Formula	System	Theory	Remark	Result
α-quartz silicon(IV) oxide	copper substituting for silicon, charge -1, spin 1, about C2 symmetry, nucleus: Si with 4 O at 1.60 to 1.62 Å, 5.91 Å from the atom with the most spin, mean of 2 alike	HSE	the isotropic part lacks core polarization	²⁹Si principal hyperfine coupling constant (smallest in magnitude) -0.49 MHz; middle principal silicon-29 HFC value by magnitude -0.53 MHz; silicon-29 hyperfine interaction along the principal axis of strongest coupling -0.95 MHz
gaseous SO2⁻	doublet, anion of: sulfur dioxide	ωB97X-D3(BJ)	-	zero-point energy EZP 0.165 eV
gas-phase dissociation RuMeCl3⁻ → RuCl3 + CH3⁻	-	ωB97M-V//ωB97X-D3(BJ)	not checked against measurements; a ground state's spin is unsure	energy of dissociation at 0 K 5.38 eV
InGaZnO4 (amorphous, low density, 5.53 g/cm³)	Ga atom (bonded to 4 O; 3.67 Å from the defect) at interstitial H (charge +1; as a hydroxyl; nearest metals Zn at 2.4 Å, In at 2.6 Å, In at 2.7 Å, Ga at 2.9 Å and In at 3.4 Å)	LAK on r²SCAN geometries	such values missed their lab check; a learned potential made the glass; includes a lasting rearrangement of the glass	⁷¹Ga quadrupolar coupling constant C_Q 10.5 MHz
CH3NH2_ads → CH3NH_ads + H_ads on silicon-terminated NiSi2(111)	-	r²SCAN+rVV10//rev-vdW-DF2	not checked against measurements	ΔE_rxn (species adsorbed separately) -0.26 eV
free pair of neutral carbon and molybdenum atoms	lowest electronic state found, classical scattering, repulsive part of the potential, C projectile on a stationary Mo target, lab-frame energy	scalar-relativistic r²SCAN	not checked against measurements	nuclear stopping cross section per target atom at a projectile energy of 113 eV 53.4 eV Å²; nuclear stopping cross section per target atom at a projectile energy of 338 eV 96.4 eV Å²; nuclear stopping cross section per target atom at a projectile energy of 1125 eV 151 eV Å²; nuclear stopping cross section per target atom at a projectile energy of 3376 eV 198 eV Å²
SiF2CH3(ads) on Ir(111)	-	rev-vdW-DF2	-	q_ads (Bader) 0.39 e; work function change upon adsorption at one adsorbate per 1.03 nm² 0.08 eV; maximum harmonic vibrational wavenumber of the adsorbate 3025 cm^-1
substrate-free Hf0.5Zr0.5O2 film with a thickness of 6 cation layers, cut parallel to the (100) plane of the polar Pca21 crystal	polar axis c, Hf and Zr in alternate planes, 1×2 cell, bare, doped with 1 La for Hf and 1 interstitial H per 51 Å² cell, dopants in the middle layers	r²SCAN on r²SCAN+rVV10 geometries	not checked against measurements	solution energy E_sol referenced to h-La2O3, H2O and m-HfO2 0.624 eV per La